compound & symmetry & system & theory & remark & highest zone-center phonon [cm-1] \\
\hline
V3Cu & Cmmm & - & PET-OMat-S (machine-learned potential) & without LO-TO splitting & 266 \\
trigonal P2Sr3 & No. 164 & - & r2SCAN & doubtful: it relaxed to a cell whose proportions differ from the given one's by over 8%; without LO-TO splitting & 231 \\
tetragonal AlCaGa2Zn & No. 119 & (001) in-plane biaxial strain of +1.5% & PBEsol & without LO-TO splitting & 271 \\
rhombohedral AlInPSb & No. 160 & - & r2SCAN & without LO-TO splitting & 352 \\
LiNbO3-type ZnSnO3 & R3c & +2% biaxial strain in the (11-20) plane & PBEsol & without LO-TO splitting & 649 \\
CuO2F6 & P-1 & at 1 GPa & HSE06+D3(BJ) & without LO-TO splitting & 2022 \\
CrLi8 & I4/mmm & on the lattice of CrAu8 & MACE-MPA-0 (machine-learned potential) & without LO-TO splitting & 350 \\
Mg3NBi & Pm-3m & - & r2SCAN & without LO-TO splitting & 424 \\
rhombohedral H2HfTe & No. 160 & - & rev-vdW-DF2 & without LO-TO splitting & 1276 \\
monoclinic MgS6V2 & No. 12 & (001)-plane biaxial strain: +3%, cell clamped out of plane & PBEsol & without LO-TO splitting & 529 \\
WO2 & Fm-3m & - & HSE06 & without LO-TO splitting & 524 \\
trigonal BiCsHSc & No. 156 & - & r2SCAN+D3(BJ)-ATM & without LO-TO splitting & 1373 \\
tetragonal HfIr2Si2 & No. 139 & - & PBEsol & without LO-TO splitting & 591 \\
tetragonal AgLaY4 & No. 123 & - & HSE06 & without LO-TO splitting & 121 \\
orthorhombic IrMo3Nb4 & No. 47 & - & HSE06 & without LO-TO splitting & 263 \\
Li2LuO6I & R-3 & at 8 GPa & PBEsol & without LO-TO splitting & 775 \\